Calculated properties

[DD-r2SCANH with spin-orbit coupling] cubic Na₂WO₄: DD-r2SCANH minimum direct gap minus fundamental gap = 0.00 eV
[DD-r2SCANH with spin-orbit coupling] RbCuBr₂ (I4/mcm): DD-r2SCANH minimum direct gap minus fundamental gap = 0.42 eV
[DD-r2SCANH with spin-orbit coupling] BiInO₃ (Pnma): DD-r2SCANH minimum direct gap minus fundamental gap = 0.12 eV
[DD-r2SCANH with spin-orbit coupling] Sr2ZnO2Br2 (I4/mmm): DD-r2SCANH minimum direct gap minus fundamental gap = 1.52 eV
[DD-r2SCANH with spin-orbit coupling] Pb(OH)₂ (C2/c): DD-r2SCANH minimum direct gap minus fundamental gap = 0.00 eV
[DD-r2SCANH with spin-orbit coupling] CaBr₂ (Pnma): DD-r2SCANH minimum direct gap minus fundamental gap = 0.00 eV
[DD-r2SCANH with spin-orbit coupling] ZnC₂PH₆Cl (P2₁/c): DD-r2SCANH minimum direct gap minus fundamental gap = 0.00 eV
[DD-r2SCANH with spin-orbit coupling] elpasolite Cs₂NaBiF₆: DD-r2SCANH minimum direct gap minus fundamental gap = 0.38 eV
[DD-r2SCANH with spin-orbit coupling] RbLaCd3Se5 (P3m1): DD-r2SCANH minimum direct gap minus fundamental gap = 0.00 eV
[DD-r2SCANH with spin-orbit coupling] K₂PtP₂ (Cmcm): DD-r2SCANH minimum direct gap minus fundamental gap = 0.09 eV
[DD-r2SCANH with spin-orbit coupling] wurtzite-stannite Cu2CdGeS4 (Pmn21): DD-r2SCANH minimum direct gap minus fundamental gap = 0.00 eV
[DD-r2SCANH with spin-orbit coupling] NaLi₂NbSe₄ (C2): DD-r2SCANH minimum direct gap minus fundamental gap = 0.06 eV
[DD-r2SCANH with spin-orbit coupling] CsNaTiO₃ (Cmcm): DD-r2SCANH minimum direct gap minus fundamental gap = 0.07 eV
[DD-r2SCANH with spin-orbit coupling] PbSb₂S₄ (R3̄m): DD-r2SCANH minimum direct gap minus fundamental gap = 0.00 eV
[DD-r2SCANH with spin-orbit coupling] cubic perovskite CsPbCl₃: DD-r2SCANH minimum direct gap minus fundamental gap = 0.00 eV
[DD-r2SCANH with spin-orbit coupling] NbSBr (R3m): DD-r2SCANH minimum direct gap minus fundamental gap = 0.43 eV
[DD-r2SCANH with spin-orbit coupling] CaGeO₃ (R3̄c): DD-r2SCANH minimum direct gap minus fundamental gap = 0.13 eV
[DD-r2SCANH with spin-orbit coupling] Ba₂BiScO₆ (Fm3̄m): DD-r2SCANH minimum direct gap minus fundamental gap = 0.06 eV
[DD-r2SCANH with spin-orbit coupling] MgGeO₃ (R32): DD-r2SCANH minimum direct gap minus fundamental gap = 0.07 eV
[DD-r2SCANH with spin-orbit coupling] La₃Si₆N₁₁ (P4bm): DD-r2SCANH minimum direct gap minus fundamental gap = 0.00 eV
[DD-r2SCANH with spin-orbit coupling] NbOCl₃·H₂O (P2₁/m): DD-r2SCANH minimum direct gap minus fundamental gap = 0.09 eV
[DD-r2SCANH with spin-orbit coupling] Au2SO4 (C222): DD-r2SCANH minimum direct gap minus fundamental gap = 0.03 eV